First-principles data

* BaMg2Bi2 (space group P-3m1, #164), (0001) plane strained biaxially by +3%: GW (G0W0@PBE) calculated smallest direct gap 0.696 eV